At the r2SCAN+rVV10 level, lanthanum and hydrogen co-doped monoclinic HfO2 (P21/c) with cation-site and anion-site dopant fractions of 3.12% and 1.56% respectively (stress-free, one quasi-random Hf31LaO63H cell) shows a density of 10.039 g/cm³ and an effective polar phonon frequency of 344 cm-1. At the RPBE//r2SCAN+rVV10 level, the reaction O-H* + InCp → O-In* + CpH (first ligand exchange) on OH-covered a-InGaZnO4 with 6.9 OH sites per nm² (1.16 nm² cell) (remark: not checked against measurements; one patch of a glass that a learned potential made) shows a reaction energy (from the separated reactants to the separated products) of -0.22 eV, a reaction energy (from the separated reactants to the adsorbed products, before desorption) of 0.11 eV and a desorption energy of the gaseous product of -0.33 eV. At the r²SCAN level, an extra Nb atom in amorphous Ni60Nb40 (relaxed from the largest voids, mean over sites) (remark: a learned potential made the glass) shows a Bader charge of Nb (at the easiest hop's saddle) of 0.61 e, a Bader volume of Nb (at the easiest hop's saddle) of 15.0 Å³, a magnetic moment of Nb (at the easiest hop's saddle) of 0 μB and a distance from Nb to its nearest atom (at the easiest hop's saddle) of 2.40 Å. According to ωB97M-V/SMD//B3LYP-D4, aqueous HCl attack on the In-O bond joining In(OH)2(H2O) and OSn(OH)3 in a cluster model of an In/Ga/Zn/Sn oxide like IGZO or ITO (3 further explicit waters, etchant at 1 mol/L, its parts already together, a path on which the metal first binds the new group) (remark: this method missed its lab check; the metal has fewer neighbors than in many solids, so may react far more easily than its film; the metal may hold too few waters; ωB97M-V's barriers on metals are below measured ones; forms with a further bridge, which can be much lower, were left out) has a gas-phase electronic part of the Gibbs energy barrier at 25 °C of -16.1 kJ/mol, a continuum solvation part of the Gibbs energy barrier at 25 °C of 55.8 kJ/mol, a zero-point part of the Gibbs energy barrier at 25 °C of 3.5 kJ/mol, a thermal enthalpy part of the Gibbs energy barrier at 25 °C of -5.1 kJ/mol and an entropic (-TΔS) part of the Gibbs energy barrier at 25 °C of 10.4 kJ/mol. At the r2SCAN on HSE06 geometries level, C on O's site next to Ge on Al's site in alpha-Al2O3 (R-3c) (charge +1, spin 1, about C1 symmetry, nucleus: O with 4 Al at 1.86 to 2.04 Å, 2.57 Å from the atom with the most spin) shows a quadrupole coupling eQVzz/h of ¹⁷O of 2.58 MHz and a net spin on the atom (in its Voronoi cell) of 0.077 electrons. According to HSE06//r2SCAN+rVV10, the reaction 1/2 H2(g) → H(surface) on bare GaAs(110) following hydrogen adsorption, 5.9 × 10¹⁴ cm⁻² H added (1.35 nm² cell) (remark: r2SCAN+rVV10 missed its lab check on metals) has a mean reaction energy (from zero up to this coverage) of -0.12 eV and a mean reaction energy (from 4.4 per nm² up to this coverage) of -0.10 eV. According to r2SCAN ΔSCF on r2SCAN+rVV10 geometries, a C atom (bonded to 3 H and C; one of 2 alike) of intact adsorbed iPrOH on aminated monoclinic HfO2(001), with 3.8 bridging NH2 and 3.8 bridging OH per nm² (coverage 0.95 per nm²) (remark: its lab check passed, but had no case like this; the surface is metastable, as it has a lower form) has a core-level C 1s binding energy (from the vacuum level of the adsorbate-free surface, calibrated to one measured line) of 290.22 eV. At the r²SCAN level, a Mo-for-Cd substitution in CdTe (cadmium telluride) (net spin 3 μB at charge +1 and 4 μB at charge 0) (remark: such energies were too low in their lab check) shows a vertical emission energy if radiative (electron capture at charge +1) of 0.10 eV, a vertical photoionization energy (electron release from charge 0) of 0.64 eV, a vertical emission energy if radiative (hole capture at charge 0) of 0.53 eV and a vertical photoionization energy (hole release from charge +1) of 1.07 eV. At the HSE level, a Ca-for-In substitution in bixbyite indium oxide (on the In site with 6 O neighbours at a mean 2.18 Å, net spin 1 μB at charge 0 and 0 μB at charge -1) (remark: the same atoms are lower as another defect; such barriers missed their lab check, and real ones can be far lower) shows a classical capture barrier from the configuration-coordinate curves (electron capture at charge 0) of 0.10 eV. At the r2SCAN+rVV10 level, a parallel bilayer of GaSe-type AlSe on ZrS2 with its upper layer shifted 5/6 of the cell's long diagonal from AbC CaaC stacking (sites lettered from the bottom, anions in capitals, strained to a common lattice, AbC AbbA is at 1/3) (remark: not checked against measurements) shows an energy relative to AbC AbbA stacking of 44.01 meV per unit cell, an interlayer spacing between the facing atomic planes of 3.524 Å and an electrostatic potential step (vacuum above minus below) of 114.7 mV. According to rev-vdW-DF2, an ordered monolayer of the phosphonic acid C12H24F3O3P (R-PO(OH)2 → RPO3H* + H*, R = 12,12,12-trifluorododecyl, H* on a surface anion) on bare monoclinic ZrO2(-111) (4.51 molecules per nm², 2 per cell) (remark: a proton has passed between the heads, so the equation gives their average form) has a number of gauche bonds in the tails of 0 per cell, a mean number of bonds to the surface of 1.5 per molecule and a mean bond length from the molecule's O to the surface's Zr of 2.18 Å. At the r2SCAN ΔSCF on r2SCAN+rVV10 geometries level, a C atom (in a molecule with no bond to the surface; bonded to 3 H and N) of intact adsorbed HNEtMe on (101) face of alpha-cristobalite SiO2 carrying 4.9 hydroxyls per square nanometre as single silanols (coverage 0.61 per nm²) (remark: its lab check passed, but had no case like this; at best metastable, as a reacted form is lower) shows a core-level C 1s binding energy (from the vacuum level of the adsorbate-free surface, calibrated to one measured line) of 291.68 eV. At the r2SCAN+rVV10 level, the band of the wag of CH2 bonded to C and three Mo (one mode per cell) at the reacting site before the step Et* → CH2=CH2* + H* (earlier: Et is adsorbed alone) on clean Mo(110) (1.1 nm² cell) (remark: such values missed their lab check in r2SCAN+rVV10) shows a harmonic wavenumber of 1194 cm-1 and a harmonic wavenumber with D in place of H of 941 cm-1. According to HSE06 on r2SCAN geometries, an O atom (bonded to 3 In and 1 Ga; 2.96 Å from the defect) at an O vacancy holding two H (charge 0; as two H on metals; the missing O was bonded to 2 Ga; nearest metals Ga at 1.7 Å, Ga at 1.9 Å, Ga at 2.6 Å, In at 3.4 Å and In at 3.5 Å) in amorphous indium-gallium oxide (1:2 In:Ga) (remark: such values missed their lab check; a learned potential made the glass; includes a lasting rearrangement of the glass) has a quadrupole coupling C_Q of ¹⁷O of 1.64 MHz. At the HSE level, an O vacancy near the interface of SiO2 on the polar faces of GaN (3.0 Å into the amorphous SiO2 from interface 1, the Ga face, (0001), of GaN against SiO2, total charge 0, reaction: Si-Si + H2O → Si-OH + H-Si) (remark: one path at one site in one model; may include a change elsewhere in the stack; not checked against measurements) shows an energy of the initial state relative to the neutral site alone and H2O in the gas of -0.52 eV, an energy of the transition state relative to the neutral site alone and H2O in the gas of 0.58 eV and an energy of the final state relative to the neutral site alone and H2O in the gas of -1.21 eV. At the PBEsol on HSE06 geometries level, a Hf-for-Si substitution next to an Al-for-Si substitution in β-silicon nitride (P6_3/m) (charge 0, spin 1/2, about Cs symmetry, nucleus: Si with 4 N at 1.73 to 1.75 Å, 3.26 Å from the atom with the most spin, mean of 2 alike) (remark: the isotropic part lacks core polarization) shows an isotropic ²⁹Si hyperfine coupling a of 4.27 MHz and an axial ²⁹Si hyperfine coupling b (A∥ = a + 2b) of -0.34 MHz. According to HSE06 on r2SCAN geometries, an O atom (bonded to 1 In and 2 Ga at 1.85 to 2.16 Å) in a-InGaZnO (In:Ga:Zn = 2:3:1) (defect-free, quenched sample 7) (remark: such values missed their lab check; a learned potential made the glass) has a quadrupole coupling C_Q of ¹⁷O of 5.66 MHz. According to optB88-vdW//rev-vdW-DF2, the reaction H2* → 2 H* on Si-terminated NiSi2(111) precovered with 7.8 H per nm² (1.15 nm² cell) (remark: the same calculation in rev-vdW-DF2 missed its lab check on clean surfaces' barriers; DFT didn't follow the whole path) has an activation barrier from the adsorbed reactant of 1.17 eV, a reverse activation barrier from the separately adsorbed products of 0.84 eV, an energy of the transition state relative to the gas-phase reactant of 1.11 eV and an energy of the transition state less that on the clean surface, both relative to the gas of 0.35 eV. At the LAK on r2SCAN geometries level, an In atom (bonded to 5 O; to 6 O without the defect; 2.52 Å from the defect) at an O vacancy with one H 2.6 Å away (charge -1; as H on metal; the missing O was bonded to 3 In; the metals nearest to the vacant site are In at 1.6 Å, In at 2.2 Å, In at 2.5 Å, In at 2.8 Å and Ga at 3.0 Å) in amorphous indium-gallium oxide (3:1 In:Ga) (remark: such values missed their lab check, which had only other elements; a learned potential made the glass; it may ionize in a larger cell; metals trap two of the electrons, and in HSE06 such forms are almost never as stable as charge +1) shows a quadrupole coupling C_Q of ¹¹⁵In of 233 MHz. According to HSE, defect complex of an oxygen vacancy and an added hydrogen atom near the a-HfO2/a-SiO2 heterointerface (model 2) (0.3 Å into the amorphous HfO2 from interface 1) (remark: one site in one model; this method missed its lab check) has a transition level above valence band of amorphous HfO2 (+1/-1) of 4.36 eV. At the RPBE//r2SCAN+rVV10 level, the ligand transfer F* + Zn(acac)2 → acac* + ZnF(acac), which hands acac to a top Li atom (originally bonded to 5 F) on LiF(100) (1.18 nm² cell) (remark: not checked against measurements; the ligand ends on another atom) shows a reaction energy (from the separated reactants to the separated products) of 1.62 eV. At the RPBE at r2SCAN's lattice level, a S-for-N substitution next to an O-for-N substitution in AlN (aluminum nitride) (charge 0, C1 symmetry) shows a mean distance from O to 2 Al neighbours (for the defect's O) of 1.784 Å. At the harmonic transition-state theory on optB88-vdW//rev-vdW-DF2 level, Me-amd loss from adsorbed Al(Me-amd)I2 on Al-terminated NiAl(100), giving adsorbed AlI2 and adsorbed Me-amd (Me-amd: N,N'-dimethylacetamidinate) (remark: the same calculation in rev-vdW-DF2 missed its lab check on barriers; the surface itself rearranges; only an estimate, as no saddle converged; further bonds break past the saddle) shows a log10 of the reaction probability per collision from the gas (300 °C) of 0.0. At the B3LYP-D4/C-PCM level, the aqueous cleavage of the Sc-O bond of ScF2(H2O)-OSc(OH)2(H2O) (a cluster model of Sc2O3) by H2O2 (keeping its O-O bond) (3 further explicit waters, etchant at 1 mol/L, a path on which the metal first binds the new group) (remark: this method missed its lab check; the metal has fewer neighbors than in many solids, so may react far more easily than its film; the metal may hold too few waters; ωB97M-V's barriers on metals are below measured ones; forms with a further bridge, which can be much lower, were left out) shows a Gibbs energy rise at 25 °C (between the two points that set ωB97M-V's barrier) of 38.4 kJ/mol. At the rev-vdW-DF2 level, dissociation of adsorbed Ir(hfac)(CO)2 into adsorbed Ir(hfac)(CO) and adsorbed CO on Ir(111) carrying 7.4 preadsorbed Si atoms per nm² (1.61 nm² cell, hfac: hexafluoroacetylacetonate) (remark: this method missed its lab check on clean surfaces' barriers; the barrier may be too high, as the path starts above the reactants' lowest state) shows an energy of the transition state relative to the gas-phase reactant of -1.62 eV. At the PBEsol on rescaled r2SCAN geometries level, interstitial N paired with Mn substituting for Cu in CuAl2 (copper dialuminide) (I4/mcm) (θ phase structure, 96-site supercell, 2.98 Å apart, sharing 2 host neighbours, N beside 4 Al) (remark: not checked against measurements; the functionals find different magnetic states; may not be converged with the k-mesh) shows a binding energy (positive if they attract) of -0.136 eV. At the DFT-LDA level, a CuInP2S6-type monolayer of CuGaP2Se6 in its polar form (the polar form is taken with its dipole pointing up, in an applied vertical field D/ε0, positive upward, atoms held fixed) (remark: not checked against measurements) shows an out-of-plane electronic polarizability per area over ε0 (slope of the potential step against the field) of 5.50 Å. At the PBEsol on rescaled r2SCAN geometries level, the bound P–vacancy pair, with the vacancy on the Si site, in TiSi2 (titanium disilicide) (Cmcm) (the lowest of the inequivalent Si sites, P next to 2 Si and 6 Ti) (remark: not checked against measurements; the lowest interstitial has a host atom off its site, which may take a high barrier to reach; in the undisturbed crystal it would dissolve less, bind to vacancies more strongly and perhaps move faster) shows a binding energy of interstitial P to the vacancy (positive if they attract, without zero-point energy) of 5.54 eV and a binding energy of interstitial P to the vacancy (positive if they attract, with zero-point energy from r2SCAN) of 5.54 eV. At the HSE level, a Li-for-Mg substitution next to a B-for-Mg substitution in MgO (magnesium oxide) (charge -1, spin 1/2, about Cs symmetry, nucleus: O with 5 Mg at 1.96 to 2.05 Å, 2.75 Å from the atom with the most spin) shows a net p spin on the atom (in its PAW sphere) of 0.021 electrons. At the r2SCAN+rVV10 level, the etch step (*Ge)2GeCl2 → the surface without it + GeCl2(g) (GeCl2 leaving; once the site has reacted with 1 HCl) on (2×1) Ge(100) with one hydrogen atom chemisorbed on each atom of the surface dimers (1.28 nm² cell) (remark: this method missed its lab check on desorption) shows a reaction energy (to the separated products) of 2.62 eV and a desorption energy of the gaseous product of 0.62 eV. According to PBE0-D3(BJ)//ωB97X-D3(BJ), the gas-phase oxidative addition Rh(EtCp)(CO) + CH3CH2I → Rh(C2H5)(EtCp)I(CO) (remark: the same calculation in ωB97M-V missed its lab check on activation energies; backside and radical paths weren't searched) has an activation enthalpy at 298 K (from separated reactants, singlet path) of -28.4 kJ/mol. According to PBEsol at r2SCAN's lattice, Zn on Ga's site next to interstitial H in CuAu-I ordered InGaAs2 (P-4m2) (In and Ga in alternate (001) planes (the real alloy is mostly random), charge 0, Cs symmetry) has a bond length H-As (at the defect, 64-site cell, one k-point) of 1.551 Å.